DFT results

intermetallic Ag3Zn2 (C2/c) was studied in r2SCAN, where its mean Bader atomic volume of silver equals 17.5 Å^3 and its mean Bader atomic volume of zinc equals 13.6 Å^3.

SmScGe (I4/mmm) was studied in r2SCAN, where its mean Bader atomic volume of samarium equals 22.4 Å^3, its mean Bader atomic volume of scandium equals 15.2 Å^3 and its mean Bader atomic volume of germanium equals 34.1 Å^3.